PtIrGeSi (Pmn2<sub>1</sub>, No. 31), -2% uniaxial strain along [010] by DFT (PBE) => volume 15.5 Å³/atom